Simulation summary

Q: What does AM05 give for Heusler VMn2Al (space group No. 225) (remark: doubtful)?
A: The density of states within about 0.4 eV of the Fermi energy is 0.725 states/eV per atom, the degree of spin polarisation around EF is -75.77 % and the max. atomic spin moment ms is 1.357 Bohr magnetons.
In the lab, it shows an ordered moment of 1.5 μB (L21, for Mn, 298 K, neutron powder diffraction).

Q: What does PBE give for a neutral vacancy on the N sublattice (next to 2 In, 1 Sc and 3 Y) in monoclinic Y2Sc2InN5 (yttrium scandium indium nitride) (space group No. 12) (vs. pure elements, 30 atoms/cell)?
A: The E_f is 2.17 eV.

Task: estimate the PBE result for La2Hf2O7 pyrochlore.
Answer: volume per atom 14.4 Å3/atom

Task: estimate the SevenNet-0 (machine-learned potential) result for orthorhombic FeCoB2 (iron cobalt boride) (space group No. 38).
Answer: volume per atom 7.9 Å3/atom

Q: What does PBEsol give for the (010) surface plane of monoclinic CdAl2SnSb4 (cadmium aluminum tin antimonide) (space group No. 8) (slab thickness = 11.2 Å)?
A: The computed minimum vertical band gap is 0.413 eV.

Q: What does WC give for the (111) surface of Pd (space group Fm-3m) (8.9 Å film) (remark: doubtful: it includes the strain energy of another functional's geometry)?
A: The specific surface energy is 1.70 J m-2.
In experiments on Pd (fcc, Fm-3m), the mean surface energy is 2.1 J/m².

Task: estimate the rSCAN result for rhombohedral GaAlPSb(11-20) surface (space group No. 160) (slab thickness = 8.3 Å).
Answer: conduction band minimum below the vacuum level 4.09 eV

Q: What does PBEsol give for TiCo2Be (space group Fm-3m)?
A: The average electron speed at the Fermi level is 3.199 10⁵ m/s.